Computed values

amorphous InGaZnO4 quenched at 270 K/ps, Ga atom (bonded to 4 O; 3.52 Å from the defect) at an O vacancy holding one H (charge +1; as H on metal; the missing O was bonded to 1 In and 2 Ga; nearest metals Ga at 1.8 Å, Ga at 2.0 Å, In at 2.5 Å, In at 3.2 Å and Zn at 3.2 Å)
functional: HSE06 on r2SCAN geometries
remark: such values missed their lab check; a learned potential made the glass; includes a lasting rearrangement of the glass; the sign means little, as η is near 1
⁷¹Ga quadrupolar coupling constant C_Q: 6.5 MHz

beta-silicon nitride, germanium–oxygen defect pair (Ge_Si–O_i), charge -1, spin 1/2, about C1 symmetry, nucleus: Si with 4 N at 1.72 to 1.75 Å, 2.98 Å from the atom with the most spin
functional: DD-PBE0 on HSE06 geometries
remark: this charge is never the stable one; the isotropic part lacks core polarization
Si-29 contact hyperfine constant: 1.30 MHz
b(²⁹Si) (A∥ = a + 2b): -0.59 MHz

gas-phase dissociative electron attachment e⁻ + Si(CH2SiMe3)F3 → Si(CH2SiMe3)F2⁻ + F
functional: B2GP-PLYP-D3(BJ)//ωB97X-D3(BJ)
remark: not checked against measurements
thermodynamic threshold energy at 0 K: 5.35 eV

4H-silicon carbide, fluorine–vacancy defect pair (FC–VSi), 4H polytype, charge -1, Cs symmetry, atom: the defect's F, with 3 Si as neighbours
functional: RPBE at r2SCAN's lattice
ωE (stiffest axis, all other atoms clamped): 285 cm-1

neighbouring upper- and lower-sublayer S vacancies in free-standing monolayer 1T-ZrS2
functional: r2SCAN+rVV10
remark: depends on the cell's size; the same atoms are lower as another defect; not checked against measurements
binding energy of the complex for neutral pair from neutral constituents (positive if bound): -0.51 eV

first transition state in the aqueous oxidation of the Si-Si bond of Si(OH)3-SiH3 (a cluster model of silicon) by H2O2 with HCl, 3 further explicit waters, etchant at 1 mol/L, its parts already together, multistep oxidation; at this point: Si-O forms
functional: B3LYP-D4/C-PCM
Si–Si_LG distance (LG: leaving group): 2.343 Å
abs(ν_imag): 70 cm-1
internuclear distance of the nascent Si–O bond: 2.268 Å
angle between the forming bond and the leaving-group bond: 84 °

bare Ru(0001) surface, C atom (bonded to H, 2 C and Co; one of 5 alike) of intact adsorbed CoCp(CO)2, adsorbed at a surface density of 0.99 × 10¹⁴ per cm²
functional: r2SCAN ΔSCF on r2SCAN+rVV10 geometries
remark: not checked against measurements; at best metastable, as a reacted form is lower
core-level C 1s binding-energy shift (relative to C bonded to H, 2 C and Co in gaseous CoCp(CO)2, after adding the adsorbate-free surface's work function): -1.54 eV
initial-state part of the C 1s shift (relative to C bonded to H, 2 C and Co in gaseous CoCp(CO)2, after adding the adsorbate-free surface's work function): 0.84 eV
final-state (screening) part of the C 1s shift (relative to C bonded to H, 2 C and Co in gaseous CoCp(CO)2, after adding the adsorbate-free surface's work function): -2.38 eV

a-Ga-Zn-O (cation ratio Ga:Zn = 1:5), O atom (bonded to 2 Ga and 1 Zn; 2.91 Å from the defect) at an O vacancy (charge 0; the missing O was bonded to 2 Ga and 1 Zn; nearest metals Ga at 1.4 Å, Ga at 1.6 Å, Zn at 1.7 Å, Zn at 3.3 Å and Zn at 3.4 Å)
functional: r2SCAN
remark: such values missed their lab check; a learned potential made the glass
¹⁷O quadrupole coupling C_Q (eQV_zz/h): 5.49 MHz
quadrupolar asymmetry: 0.56

gas-phase dissociation GeMe2⁻ → GeMe + CH3⁻
functional: ωB97M-V//ωB97X-D3(BJ)
remark: not checked against measurements
E_diss at 0 K: 3.14 eV

an isolated pair of neutral In and I atoms, lowest electronic state found, spin-unrestricted
functional: scalar-relativistic r2SCAN
net number of unpaired spins at a separation of 0.35 Å: 0.00
net number of unpaired spins at a separation of 0.4 Å: 0.00
net number of unpaired spins at a separation of 0.45 Å: 0.00
net number of unpaired spins at a separation of 0.5 Å: 0.00
net number of unpaired spins at a separation of 0.6 Å: 4
net number of unpaired spins at a separation of 0.7 Å: 4

reaction HfOCl2(g) + e⁻ → HfCl2(g) + O⁻(g)
functional: B2GP-PLYP-D3(BJ)//ωB97X-D3(BJ)
remark: not checked against measurements; spin-contaminated
thermodynamic threshold energy at 0 K: 5.98 eV

Ir(CH2CHCH2)(CO)3* fragmentation step giving Ir(CH2CHCH2)(CO)2* + CO* on an Ir(111) slab
functional: RPBE//rev-vdW-DF2
remark: a bond is so stretched that an adsorbate may be little more than its pieces; a ligand is bound by another atom than usual; it probably has a faster way to split
reaction barrier measured from the adsorbed reactant: 0.00 eV

polar Pca2₁ HfO2 with cation-site fractions of 6.25% Ba and 6.25% Mo, stress-free, Hf28Ba2Mo2O64 SQS supercell, one configuration
functional: r2SCAN+rVV10
crystal volume per cation-sublattice site: 34.17 Å3
mean polar displacement of the anions from their fluorite sites: 0.265 Å

an O vacancy near the interface of amorphous HfO2 on amorphous InGaZn4O7, 2.7 Å into the amorphous InGaZn4O7 from interface 1, total charge +1, reaction: H in the O vacancy → the vacancy + H on a nearby anion
functional: r2SCAN + transition-state theory with a kT/h prefactor
remark: one path at one site in one model; not checked against measurements
base-10 logarithm of the reverse rate constant (s⁻¹) including zero-point energy at 125 °C: 3.3
base-10 logarithm of the reverse rate constant (s⁻¹) including zero-point energy at 400 °C: 7.5

AlB2 (aluminum diboride) [#191]
functional: r2SCAN
remark: not checked against measurements
electron-phonon coupling constant λ: 0.476
λtr along the a axis: 0.416
c-axis transport electron–phonon coupling constant: 0.535
ωln (log-averaged phonon frequency): 47.2 meV

TiN(001)–amorphous SiO2–TiN(001) junction with O added at an areal density of 1.7 nm⁻², O atom (bonded to 2 Si at 1.62 to 1.71 Å with an angle of 96°; 2.5 Å from the defect's centre; 3.8 Å into the amorphous SiO2 from the electrode's outer plane) at interstitial H (2.0 Å into the amorphous SiO2 from the electrode's outer plane) in a stack
functional: r2SCAN
remark: one small model of the interface
ground-state QTAIM charge of O: -1.65 e
number of screening electrons drawn onto the core-hole atom in states within roughly 1 eV of the Fermi energy: 0.00

oxidation of the In–As bond in InAs (modeled as the cluster In(OH)2(H2O)-AsH2) by H2O2 together with H3O⁺ in water, microsolvated by 3 additional waters, 1 M etchant with its components preassociated, oxidation via a stepwise route
functional: ωB97M-V/SMD//B3LYP-D4
remark: this method missed its lab check; the change with temperature is unreliable; B3LYP-D4 and ωB97M-V disagree, so the saddle may be misplaced; probably too high, as this functional overestimates saddles with a long O-O bond; the metal has fewer neighbors than in many solids, so may react far more easily than its film; the metal may hold too few waters; ωB97M-V's barriers on metals are below measured ones
ΔG‡(80 °C, largest rise from reactants or any earlier minimum, incl. off-path): 126.2 kJ mol⁻¹
decadic logarithm of the Eyring–Polanyi rate per bond in s⁻¹ at 80 °C with the pre-formed etchant complex at 1 mol dm⁻³: -5.8

AlMe2Cl adsorbed on bare α-MoO3(010), coverage 0.77 per nm², reacted: its Al on 2 O, rearranged, and in the adsorbate 1 Al-C bond opened and 1 C-C bond formed
functional: RPBE-D3//r2SCAN+rVV10
remark: not checked against measurements; electrons probably enter the slab's conduction band, so it's sensitive to the cell and method; counts from the monomer, though the vapour can be largely dimers; other products may be lower
adsorption energy of the reacted state relative to the gas-phase molecule (negative if exothermic): -2.31 eV

amorphous In-Ga-Zn-O (In:Ga:Zn = 1:3:2), Ga atom (bonded to 4 O; 3.44 Å from the defect) at interstitial H (charge -1; as a hydroxyl; nearest metals Ga at 2.5 Å, Zn at 2.5 Å, Ga at 2.6 Å, In at 3.0 Å and Zn at 3.4 Å)
functional: r2SCAN
remark: not checked against measurements; a learned potential made the glass; metals trap two of the electrons, and in HSE06 such forms are almost never as stable as charge +1; without the cell's charged background, about 0.2 eV higher per unit of positive charge; with the core hole its sign may differ
Ga 1s binding energy shift without final-state effects, relative to the Ga average in the defect-free film: 0.06 eV
Ga 1s binding energy shift in the initial-state approximation, relative to the same atom without the defect: -0.03 eV

clean Si(001)-(2×1) surface, reaction P(SiH3)3(g) → P(SiH3)2* + SiH3* (dissociative adsorption; the two halves go to the two atoms of one dimer) at whichever two nearby dimer atoms give the lowest path (bare Si and bare Si), 2.36 nm² supercell
functional: RPBE//r2SCAN+rVV10
remark: r2SCAN+rVV10 missed its lab check on barriers; a lower path may exist
activation barrier relative to the adsorbed state: 0.22 eV
apparent barrier referenced to separated reactants: -0.25 eV
barrier for the reverse reaction: 1.09 eV

AuPb3 [#121], DFT-r2SCAN optimised crystal structure
functional: r2SCAN+SOC + Boltzmann transport with a constant mean free path
remark: not checked against measurements
[ρ(B) − ρ(0)]/ρ(0) (orbital, B ⊥ J, mean of three axes, Bλ = 100 T nm): 5.6 %
[ρ(B) − ρ(0)]/ρ(0) (orbital, B ⊥ J, mean of three axes, Bλ = 1000 T nm): 100 %
longitudinal orbital magnetoresistance Δρ/ρ at Bℓ = 100 T nm, averaged over three axes: 3.2 %
longitudinal orbital magnetoresistance Δρ/ρ at Bℓ = 1000 T nm, averaged over three axes: 39 %

free-standing rutile (P42/mnm) TiO2(101) slab with 5 cation layers, nothing adsorbed on either face
functional: r2SCAN+rVV10
remark: this method missed its lab check
surface relaxation of the metal-layer spacing d_1,2 compared with the bulk crystal (first layer outermost, mean of both surfaces): -4.8 %
surface relaxation of the metal-layer spacing d_2,3 compared with the bulk crystal (first layer outermost, mean of both surfaces): 1.6 %

Al3Sc (scandium trialuminide) [#221], freestanding [100]-oriented nanowire, 0.46 nm in diameter,, Al3Sc per period, 4 atoms in total
functional: PBEsol on rescaled r2SCAN geometries
maximum magnetic moment per atomic site: 0.23 μB
minimum atomic magnetic moment m_min (negative when opposite to the largest moment): 0.00 μB
summed site magnetic moments Σm_i per 4-atom cell: 0.32 μB

gas-phase dissociative ionization e⁻ + SbEt2 → SbEt + C2H5⁺ + 2 e⁻
functional: ωB97M-V//ωB97X-D3(BJ)
remark: not checked against measurements
thermodynamic threshold energy at 0 K: 10.12 eV